First-principles data

SrCaPd2O6 (space group Amm2) | SevenNet-l3i5+D3(BJ) (machine-learned potential) | formation energy: -1.49 eV per atom
Hg2Mg2S5Zn (space group R3m, No. 160) | LDA | hole mass (harmonic mean over directions): 0.238 m_e
B2 RuTi, -4.5% uniaxial strain along [111], other dimensions held | HSE06 (remark: without LO-TO splitting) | highest zone-center phonon: 280 cm⁻¹
CdSe4TeZn4 (space group Imm2, No. 44), at 1.5 GPa | PBEsol | volume: 23.9 Å³ per atom
As4Co2La2NiPt (space group C222, No. 21) | HSE06 (remark: doubtful: the cell and its end members may not have kept one structure) | energy of mixing from LaCoNiAs2 and LaCoPtAs2 in the I-4m2 structure: -6.058 meV/atom
AgF2Na (space group P2_1/m, No. 11), +2% uniaxial strain along [100] | PBEsol | energy relative to the unstrained cell: 0.770 meV/atom | uniaxial stress, positive in tension: 0.903 GPa
Cd6S5Se (space group P31m) | PET-OMat-S (machine-learned potential) | formation energy: -0.64 eV per atom
Sc2MoAlGa2 (space group C2/m) | optB86b-vdW (remark: doubtful: it includes the strain energy of another functional's geometry) | formation energy: -0.46 eV per atom
Au4InSr (space group F-43m, No. 216) | PBEsol | lowest optical phonon at the zone centre (negative if imaginary): 22.31 cm⁻¹ | electron-phonon coupling constant λ: 1.085 | electrons' mean free path at 300 K: 2.437 nm
α-vanadium(V) oxide (space group Pmmn, No. 59), +1% biaxial strain in the (001) plane, other dimensions held | r2SCAN | energy relative to the unstrained cell: 2.765 meV/atom | mean in-plane stress, positive in tension: 3.428 GPa
InY3 (space group P4/mmm, No. 123) | PET-OMat-S (machine-learned potential) | lowest optical phonon at the zone centre (negative if imaginary): 88.47 cm⁻¹
AlCa2Zn3 (space group Cm, No. 8) | PET-OMAD-S (machine-learned potential) | volume: 20.5 Å³ per atom
Cu3TiZn4 (space group P4/mmm, No. 123) | r2SCAN | lattice constant a: 3.939 Å | lattice constant c: 6.813 Å | density: 7.854 g/cm³ | mean distance to the nearest neighbour: 2.571 Å
Ba2CoO3 (space group Immm) | r2SCAN | magnetic moment: 0.26 μB per atom
CCsFO3Sr (space group P-6m2, No. 187) | r2SCAN (remark: without LO-TO splitting) | highest zone-center phonon: 1446 cm⁻¹
Sc2Co3Ga (space group R-3m), at 10 GPa | r²SCAN+SOC | calculated band gap: 0.00 eV
NiCo2In3 (space group P4/mmm) | PBEsol | density of states within about 0.2 eV of the Fermi level: 0.545 states/eV per atom | spin polarisation near the Fermi level: 5.67 % | shear modulus (Hill average): 57.58 GPa | Young's modulus (Hill average): 152.5 GPa | elastic constant C11: 185.4 GPa | elastic constant C12: 125.5 GPa
Mg2RaS2Te (space group Immm, No. 71) | TASK | electron effective mass: 0.39 electron masses
AsCu4 (space group I4/m, No. 87) | HSE12 | lowest optical phonon at the zone centre (negative if imaginary): 102.8 cm⁻¹
AlAuCu2 (space group Pmmm, No. 47), on the lattice of AuCu2Zn | optB88-vdW | density of states within about 0.2 eV of the Fermi level: 0.297 states/eV per atom | mean Fermi velocity: 9.760 10⁵ m/s
AlNb2Ti (space group P4_2/mmc, No. 131) | HSE06 | formation energy: -0.23 eV per atom
AgAs4Ba3Li3Sr (space group Cm, No. 8) | MS1 | calculated band gap: 0.99 eV
AlIn2Sb3 (space group Cm, No. 8) | SOGGA | formation energy: -0.02 eV per atom
ScAu5 (space group P-62m) | HISS | lowest optical phonon at the zone centre (negative if imaginary): 50.67 cm⁻¹
CSi5 (space group I-4m2, No. 119) | PBEsol | density of states within about 0.2 eV of the Fermi level: 0.068 states/eV per atom
Al4S2SeTe (space group R3m, No. 160) | PET-OMAD-S+D3(BJ) (machine-learned potential) (remark: without LO-TO splitting) | highest zone-center phonon: 463 cm⁻¹
BGaNSb (space group P3m1, No. 156) | PET-OMat-S (machine-learned potential) | formation energy: 0.11 eV per atom
RbRhS2 (space group R3m) | rev-vdW-DF2 | electron effective mass: 0.43 electron masses
Ta3Mo5 (space group C2) | HSE06 | formation energy: -0.17 eV per atom
Co2FePd5 (space group I4/mmm, No. 139) | HSE06 (remark: without LO-TO splitting) | highest zone-center phonon: 221 cm⁻¹
Ba2LaAsO6 (space group C2/m) | MACE-MPA-0 (machine-learned potential) | bulk modulus: 122 GPa
KTlS (space group P3m1) | PET-OMat-S (machine-learned potential) (remark: without LO-TO splitting) | highest zone-center phonon: 198 cm⁻¹